{"compound": "CH3OH adsorbed on the Rh(111) surface precovered with 7.0 × 10^14 Cl atoms/cm²", "system": "slab cell with a surface area of 1.01 nm²", "method": "rev-vdW-DF2", "net Bader charge on the adsorbate [e]": 0.08, "work function change on adsorption [eV]": -0.36, "highest harmonic wavenumber of the adsorbate [cm-1]": 3077}
{"compound": "hexafluorobutadiene adsorbed on α-cristobalite SiO2(101) with 4.9 single silanols per nm²", "system": "coverage 0.61 × 10¹⁴ cm⁻², molecular state", "method": "r2SCAN+rVV10", "net Bader charge on the adsorbate [e]": -0.02, "vacuum level shift on adsorption [eV]": -0.10}
{"compound": "CH3C(CH)CH3* on Ru(10-11)", "method": "rev-vdW-DF2", "net Bader charge on the adsorbate [e]": -0.41, "work function change on adsorption (one adsorbate per 0.93 nm²) [eV]": -0.71, "highest harmonic wavenumber of the adsorbate [cm-1]": 3020}
{"compound": "MoO2I2 adsorbed on the Mo(321) surface precovered with 5.4 × 10^14 Al atoms/cm²", "system": "slab cell with a surface area of 1.11 nm²", "method": "rev-vdW-DF2", "remark": "it may split as it lands", "net Bader charge on the adsorbate [e]": -3.06, "work function change on adsorption [eV]": -0.14, "highest harmonic wavenumber of the adsorbate [cm-1]": 540}
{"compound": "isobutene adsorbed on bare Cu(111)", "system": "coverage 1.14 per nm², intact", "method": "r2SCAN+rVV10", "net Bader charge on the adsorbate [e]": 0.03, "work function change on adsorption [eV]": -1.02}
{"compound": "atomic chlorine adsorbed on the Si(100)-(2×1) surface with one NH2 and one H per dimer, all NH2 groups on the same side of the dimer row", "system": "0.85 adsorbates per nm²", "method": "r2SCAN+rVV10", "remark": "a self-trapped state could be lower; the gap nearly closes, so it's sensitive to the cell and method; a bond of the surface opens; some Bader basins are ill defined", "net Bader charge on the adsorbate [e]": -0.79}
{"compound": "NH on the 0.25 ML fcc-O (2×2) precovered Ir(111) surface", "system": "coverage 0.98 × 10¹⁴ cm⁻², molecular state", "method": "r2SCAN+rVV10", "net Bader charge on the adsorbate [e]": -0.52, "work function change on adsorption [eV]": -0.38, "magnitude of the adsorbate's Hirshfeld spin moment [μB]": 0.00}